Simulation summary

Task: estimate the LDA result for Al2 O6 Te1 (space group P-31m) (+3% biaxial strain in the (11-20) plane).
Answer: electron effective mass 0.29 m0

Task: estimate the mBEEF result for C1 Cl1 N1 (space group Pmmn) (at 3 GPa).
Answer: electron effective mass 0.85 m0

Task: estimate the PBEsol result for Ag1 O3 V1 (space group R-3).
Answer: electron effective mass 2.34 m0

Task: estimate the PBEsol result for F5 Lu1 Ni1 (space group C2/c) (remark: doubtful).
Answer: electron effective mass 4.26 m0

Task: estimate the r2SCAN result for Sr2Ca4SeTe5 (space group C2/m) (+2% uniaxial strain along [010]) (remark: doubtful).
Answer: electron effective mass 0.37 m0

Q: What does r2SCAN give for Hg3 Mg1 Se4 (space group C2/m)?
A: The electron effective mass is 0.41 m0.

Task: estimate the r2SCAN+rVV10 result for Ge2 Hg1 O5 (space group P-1).
Answer: electron effective mass 0.25 m0

Q: What does vdW-DF-C09 give for Cd1 Cl3 Li1 (space group Cmc2<sub>1</sub>)?
A: The electron effective mass is 0.44 m0.